First-principles data

AlCV2 (P63/mmc), Cr diffusing by the vacancy mechanism, on the Al sublattice, in a pair with one Al vacancy by DFT-r2SCAN → magnetic moment of Cr (at the transition state) 3.15 μB, relaxation volume (at the transition state) 1.2 Å³, shortest Cr-V distance (at the transition state) 2.45 Å, shortest Cr-Al distance (at the transition state) 2.50 Å
Rh (Fm-3m), [1-12]-oriented step edge on the (110) face, vicinal (11 9 -1), 10.9 Å terraces, step height 1 ML, no reconstruction, Rh site with CN = 10 for r_cut = 3.20 Å by DFT-PBEsol → outward displacement from the bulk site (normal to the vicinal surface) 0.00 Å, mean change in its bond lengths from the bulk -0.6 %, centre of its occupied d states (relative to the Fermi level) -2.77 eV
Cu3Pd (Pm-3m), cleavage along the (100) plane, AuCu₃-type structure, d = 1.84 Å at the cleavage plane, terminations Cu and Cu–Pd by DFT-r2SCAN → rigid separation energy (at a rigid opening of 1.4 Å) 2.520 J/m², rigid separation energy (at a rigid opening of 1.9 Å) 3.016 J/m², rigid separation energy (at a rigid opening of 2.6 Å) 3.343 J/m², rigid separation energy (at a rigid opening of 3.6 Å) 3.491 J/m², rigid separation energy (rigidly separated, far apart) 3.531 J/m²
transition state for inward diffusion of O at CoSi2(110) with mixed Co/Si termination, 8 O adatoms per cell (9.9 per nm²), the least tightly bound one between its lowest-energy adsorbed and absorbed (up to 2.15 Å deep) states, the rest staying on the surface by rev-vdW-DF2 (remark: the saddle leads to a state with a displaced host atom) → largest displacement of a host atom (in the cell, from all its O atoms together) 2.78 Å, strain energy of the host lattice (in the cell, from all its O atoms together) 4.69 eV
Ti (P63/mmc), unsupported nanowire of diameter 0.42 nm with its axis along [10-10], made, 4 atoms per unit cell by DFT-r2SCAN → share of the bulk's bonds lost in the ideal cut (bonds of up to 3.45 Å) 67 %, share of undercoordinated atoms in the ideal cut 100 %
one N atom replacing one O atom in a-InGaZnO4 cooled at a rate of 270 K ps⁻¹, where the host O atom was bonded to Ga at 1.87 and 1.92 Å, to In at 2.18 Å and to Zn at 2.22 Å by HISS (remark: a learned potential made the glass; not checked against measurements, and a related check on crystals missed; a single hole may be bound too weakly; one site in one model; may include the glass's own relaxation; includes a lasting rearrangement of the glass) → effective correlation energy U -0.20 eV
the gas-phase abstraction Cu(P(CH3)3)Cp + CH3 → Cu(P(CH2)(CH3)2)Cp + CH4 by ωB97M-V//ωB97X-D3(BJ) (remark: this method missed its lab check on activation energies) → activation enthalpy at 298 K (from separated reactants, doublet path) 49.1 kJ/mol
Ta-site Ge in amorphous TaC, averaged over the different sites by RPBE on r2SCAN geometries (remark: not checked against measurements; a learned potential made the glass; some hops differ from the host atom's; only 2 sites gave a value; sites were chosen for an easy hop of the host's atom) → binding energy to a neighbouring Ta vacancy (positive if they attract) 0.25 eV, activation energy of the vacancy hop relative to Ta's own (barrier difference less binding) -1.47 eV
the reaction CH3CH2OH* → CH2CH2OH* + H* on Ru(0001) precovered with 2.9 tmm per nm², 1.02 nm² cell, tmm: trimethylenemethane by rev-vdW-DF2 (remark: this method missed its lab check on clean surfaces' barriers) → activation barrier from the adsorbed reactant 1.32 eV, reverse activation barrier from the separately adsorbed products 0.90 eV, energy of the transition state relative to the gas-phase reactant 1.00 eV
β-Ga2O3 (C2/m), interstitial Fe, charge +3, 5 unpaired electrons by HSE06 (partly with r2SCAN force constants) + T-matrix (remark: not checked against measurements; the defect's scattering is probably a little low; a charged defect's resonance can depend on the cell's size; leaves out scattering by the defect's spin or reorientation; rough, as a distortion around the defect is nearly unstable) → lowest resonant phonon-scattering frequency (sharp or broad, from the scattering phase shifts) 2.0 THz
O interstitial near SiO2 on both polar faces of GaN, 0.2 Å into the GaN from interface 1, the Ga face, (0001), of GaN against SiO2, bonded to 2 Ga + 1 N at charge +2, bonded to 3 Ga at charge -2, Fermi level at the VBM of GaN, against O2 molecules by DFT-r2SCAN (remark: one site in one model; not checked against measurements) → formation energy (charge +1) 0.28 eV, formation energy (charge 0) 0.09 eV, formation energy (charge -1) 1.69 eV, formation energy (charge -2) 3.22 eV
non-crystalline In-Zn oxide of metal composition In:Zn = 2:1, In atom (bonded to 5 O at 2.04 to 2.33 Å), no defects, quench #3 by r2SCAN with semicore states (remark: such values missed their lab check, which had only other elements; a learned potential made the glass) → quadrupole coupling C_Q of ¹¹⁵In -264 MHz
amorphous multicomponent oxide with In, Ga and Zn cations in a mole ratio of 3:2:1, In atom (bonded to 6 O; 3.88 Å from the defect) at an O vacancy (charge +2; the missing O was bonded to 1 In and 2 Ga; nearest metals In at 2.3 Å, Ga at 2.3 Å, Ga at 2.4 Å, In at 2.9 Å and In at 3.4 Å) by DFT-r2SCAN (remark: such values missed their lab check, which had only other elements; a learned potential made the glass; includes a lasting rearrangement of the glass) → quadrupole coupling C_Q of ¹¹⁵In 178 MHz, field-gradient asymmetry η 0.58
amorphous HfO2 bearing 6.7 OH groups per square nanometer, surface O atom (bonded to H and 3 Hf; donating an H bond to Cl; 2.5 Å below the adsorbate-free surface's top heavy atom) beside intact adsorbed SiMeCl3, θ = 0.84 nm⁻² by r2SCAN+rVV10 (remark: one small patch, and a learned potential made the glass; at best metastable, as a reacted form is lower; a bond of the surface opens) → bond length O-H 0.98 Å, shortest bond length O-Hf 2.09 Å, longest bond length O-Hf 2.36 Å, hydrogen-bond length from H to its acceptor (donated to Cl) 2.20 Å
a-Si2N2O with coverages of 1.7 nm⁻² for NH2, 3.4 nm⁻² for OH and 3.4 nm⁻² for NH, etch step (*N)(*O)2Si(NH2) + HF(g) + NH3(g) → (*O)2SiF(NH2) + *NH + NH3(g) (HF breaking the Si-N back bond, with NH3 as the proton's relay), 1.18 nm² slab cell, reaction at the Si with starting bonds of 1.63 and 1.64 Å to O and 1.71 and 1.72 Å to N, of which the 1.72 Å one is cleaved by HSE06-D3(BJ)//r2SCAN+rVV10 (remark: not checked against measurements; a proton is already shared or passed in the adsorbed state; one patch of a glass that a learned potential made; one site of one small amorphous model; other bonds change too; the surface is metastable, as it has a lower form) → co-adsorption energy of both molecules before reaction (negative if bound) -1.60 eV
wurtzite GaN (P63mc), Sc on Ga's site next to Si on Ga's site, charge +1, C1 symmetry by PBEsol at r2SCAN's lattice → mean distance from Si to 4 N neighbours (for the defect's Si) 1.784 Å
gaseous AlMe(NH3), name: ammine(methyl)aluminium by binary-encounter-Bethe (BEB) theory on Hartree-Fock orbitals with an ωB97M-V threshold (remark: this method missed its lab check) → peak total electron-impact ionization cross section 10.7 Å²
amorphous Ta2O5 bearing 4.7 OH groups per square nanometer, Zr atom (in C4H14N2OZr; bonded to O and 2 N, and to 3 O of the surface) of the adsorbed product of the step O-Zr(NMe2)3* + H2O → O-Zr(NMe2)2(OH)* + HNMe2 (earlier: Zr(NMe2)4 binds at O-H and loses NMe2 as HNMe2), θ = 0.79 nm⁻² by r2SCAN+rVV10 (remark: one small patch, and a learned potential made the glass; the surface is metastable, as it has a lower form; one NMe2 had taken a further hydrogen beforehand, which the equation doesn't show; the product may have lower forms) → bond length Zr-O 1.95 Å, shortest bond length Zr-N 2.06 Å, longest bond length Zr-N 2.35 Å, shortest bond length Zr-O (to the surface) 2.11 Å, longest bond length Zr-O (to the surface) 2.36 Å, height above the adsorbate-free surface's top heavy atom -0.4 Å
[Pd(C3H2O4)2]2- (solvent: water), square planar, singlet, ligand bound by 4 carboxyl O; ligand, in any protonation state: malonate by B3LYP-D4/C-PCM with 12 explicit outer waters → mean bond length from Pd to the ligand's carboxyl O 2.017 Å, number of hydrogen bonds donated to the outer waters 0.00, number of hydrogen bonds accepted from the outer waters 11
SiH4* on Si-terminated tetragonal WSi2(112) precovered with 14.5 Si*/nm², in-plane cell area 1.24 nm² by optB88-vdW//rev-vdW-DF2 (remark: the same calculation in rev-vdW-DF2 missed its lab check on clean surfaces; the surface itself rearranges; the layer rearranges into a lower form than its reference; an adsorbed state may be short-lived; the search may have missed a lower arrangement of the layer) → adsorption energy (negative if bound) -0.51 eV, change in adsorption energy from the clean surface (positive if weaker) -0.23 eV
vacant O site near the interface of SiO2 on the (001) surface of Si0.5Ge0.5 strained to Si, 2.0 Å into the amorphous SiO2 from interface 1, total charge 0, reaction: Si-Si + HF → Si-F + H-Si by DFT-r2SCAN (remark: one path at one site in one model; an end point may not be fully relaxed; not checked against measurements) → energy of the initial state relative to the neutral site alone and HF in the gas -0.21 eV
aqueous cleavage of the Ge-S bond of Ge(OH)3-SGeH3 (a cluster model of sulfur-passivated germanium) by HF, associative pathway, 3 additional explicit waters, etchant concentration 1 mol/L by ωB97M-V/SMD//B3LYP-D4 (remark: this method missed its lab check) → Gibbs energy barrier at 25 °C (largest rise from the reactants or any minimum reached first) 70.2 kJ/mol, log10 of the Eyring rate per bond in s⁻¹ (25 °C, 1 mol/L of etchant) 0.5, log10 of the second-order Eyring rate constant per bond in L mol⁻¹ s⁻¹ (25 °C, dilute limit) 0.5
SiO2 on Si0.75Ge0.25(001) strained to Si, Ge vacancy (charge -2; 6.3 Å into the Si0.75Ge0.25 from the interface; nearest its centre are Si at 1.3 Å, Si at 2.1 Å and Ge at 2.1 Å) in a stack by PBEsol on HSE06 geometries (remark: atoms' shifts narrowly missed their lab check; one small model of the interface; the alloy is an ordered stand-in) → initial-state Si 2p binding-energy shift caused by the defect (one atom 3.6 Å from the defect's centre, the lower in value of 2 sorts there) -0.43 eV, initial-state Si 2p binding-energy shift caused by the defect (one atom 3.6 Å from the defect's centre, the higher in value of 2 sorts there) -0.33 eV, initial-state Si 2p binding-energy shift caused by the defect (one atom 3.7 Å from the defect's centre, the 3rd highest in value of 3 sorts there) -0.65 eV, initial-state Si 2p binding-energy shift caused by the defect (one atom 3.7 Å from the defect's centre, the 2nd highest in value of 3 sorts there) -0.37 eV, initial-state Si 2p binding-energy shift caused by the defect (one atom 3.7 Å from the defect's centre, the highest in value of 3 sorts there) -0.30 eV, initial-state Si 2p binding-energy shift caused by the defect (one atom 3.8 Å from the defect's centre) -0.68 eV
cubic GaP, N atom occupying a P lattice site neighboring a Te atom occupying a P lattice site (N_P–Te_P), charge +1, Cs symmetry, local vibrational mode: the 3rd highest of 3 by DFT-r2SCAN → harmonic wavenumber 472 cm-1, harmonic wavenumber (64-site cell, one k-point) 479 cm-1, harmonic wavenumber (¹⁵N in place of ¹⁴N at the defect's N) 458 cm-1
α-Al2O3(0001) following HF adsorption on the bare surface to θ = 7.3 nm⁻², removal of one surface atom as AlF3(g), surface area of 1.37 nm² per cell by rev-vdW-DF2//r2SCAN+rVV10 (remark: not checked against measurements; a rebuilt layer, which a real surface needn't reach; an upper bound) → removal energy (at the easiest site found, with any ligands taken from the surface) 3.67 eV
solid Cr(C6H6FN)(CO)3 (C6H6FN has SMILES Nc1ccc(F)cc1), molecular crystal, space group Pnma, Z = 4 by rev-vdW-DF2 (remark: this method missed its lab check on differences between like compounds; melting and decomposition are ignored; this method overstates metal-organics' vapor pressures, on average over tenfold; a very soft mode may overstate the entropy and pressure; this functional's sublimation energies depend on the pseudopotentials) → log10 of the vapor pressure in Pa (25 °C) -4.1, log10 of the vapor pressure in Pa (100 °C) 0.1, log10 of the vapor pressure in Pa (150 °C) 2.0, log10 of the vapor pressure in Pa (200 °C) 3.6, sublimation temperature at a vapor pressure of 1 Torr 425 K
interstitial H near the amorphous Al2O3/β-Ga2O3(-201) interface, 0.2 Å into the β-Ga2O3 from interface 1, bonded to 1 O at charge +1, bonded to 3 Al at charge -1 by TASK (remark: one site in one model; includes a wider rearrangement of the stack; not converged with the cell's size; the same calculation in HSE06 missed its lab check) → transition level above valence band of β-Ga2O3 (+1/-1) 3.82 eV
polar Pca2_1 HfO2(001) slab between the (110) faces of two tungsten electrodes shorted together, film of 10 cation planes, bcc W strained to match the film, sharp interfaces with a single domain, polarization referenced to cubic fluorite, plane 1 at the interface the polarization points away from by r2SCAN+rVV10 (remark: not checked against measurements) → out-of-plane polar cation-anion offset in cation plane 2 0.29 Å, out-of-plane polar cation-anion offset in cation plane 3 0.30 Å, out-of-plane polar cation-anion offset in cation plane 4 0.30 Å, out-of-plane polar cation-anion offset in cation plane 5 0.30 Å, out-of-plane polar cation-anion offset in cation plane 6 0.30 Å, out-of-plane polar cation-anion offset in cation plane 7 0.30 Å
adsorbate-free InAs(110), reaction ZnEt2 → ZnEt* + Et* (dissociative adsorption), A = 1.57 nm² per surface cell by rev-vdW-DF2//r2SCAN+rVV10 (remark: not checked against measurements) → adsorption energy before reaction (negative if bound) -0.69 eV, reaction energy (from the separated reactants to the product) -0.96 eV, reaction energy (from the separated reactants to the product, at the best site found) -1.04 eV
Si44O66 model of amorphous SiOₓ with x = 1.5, reaction Si-Si + HCl → Si-Cl + H-Si of one molecule with one Si-Si bond, attack on Si bonded to 1 O and 3 Si at one representative 2.31 Å bond, displacing Si bonded to 3 O and 1 Si at 105°, 111° and 116° to the breaking bond by transition-state theory on r2SCAN+rVV10 (remark: not checked against measurements; the glass is a bond-switching model; other bonds change too; no tunnelling or back reaction) → log10 of the prefactor in s⁻¹ (including the zero-point term, 25 °C) 13.6, log10 of the rate constant in s⁻¹ (once the molecule is beside the bond, 400 °C) -0.4, log10 of the rate per bond in s⁻¹ (in equilibrium with the gas at 1 bar, 400 °C) -5.5, log10 of the prefactor in s⁻¹ (including the zero-point term, 400 °C) 13.1, log10 of the rate constant in s⁻¹ (once the molecule is beside the bond, 900 °C) 5.2, log10 of the rate per bond in s⁻¹ (in equilibrium with the gas at 1 bar, 900 °C) -0.7
Ta (P42/mnm), Li on a lattice site (Li_Ta), lowest-energy inequivalent site by DFT-r2SCAN (remark: not checked against measurements) → solution energy (against bulk Li) 1.64 eV
interstitial Y in amorphous W50Si20N30, initially placed in the largest voids and relaxed, averaged over sites by PBEsol on r2SCAN geometries (remark: the same calculation in r2SCAN missed its lab check; a learned potential made the glass; other atoms move most in some hops; a lower path may be missing; single hops understate the barrier to diffusion) → barrier of the easiest single hop 2.30 eV